Simulation summary

At the r2SCAN+rVV10 level, CoBe3 (space group Fm-3m) shows a ΔEf of -0.1 eV/atom.
According to r2SCAN meta-GGA, Te2O5 (space group P21) has a ΔEf of -1.0 eV/atom.
According to r2SCAN meta-GGA, brannerite-type CdV2O6 (space group C2/m) has a ΔEf of -2.3 eV/atom.
At the r2SCAN meta-GGA level, Ti3Ni2Zn3 (space group P-62m) shows a ΔEf of -0.3 eV/atom.
According to r2SCAN meta-GGA, AcVO3 (space group Pm-3m) has a ΔEf of -3.3 eV/atom.
At the r2SCAN meta-GGA level, Zr3NbC4 (space group Pm-3m) shows a ΔEf of -0.9 eV/atom.
According to r2SCAN meta-GGA, TaNbO2N2 (space group P21) has a ΔEf of -2.1 eV/atom.
According to DFT (PBEsol), Ti2WSi6 (space group C222) has a ΔEf of -0.6 eV/atom.
According to r2SCAN+D4, BiSiTe3 (space group R-3) (non-spin-polarized) has a ΔEf of -0.2 eV/atom.
Measurements on ThC (Fm-3m) find a formation enthalpy of -0.655 eV/atom (cubic, 298 K). According to r2SCAN meta-GGA, rock-salt ThC (space group Fm-3m) has a ΔEf of -0.4 eV/atom.
According to r2SCAN meta-GGA, CaGa4O7 (space group C2/c) has a ΔEf of -2.3 eV/atom.
At the r2SCAN meta-GGA level, Nb5Al (space group C2/m) shows a ΔEf of -0.1 eV/atom.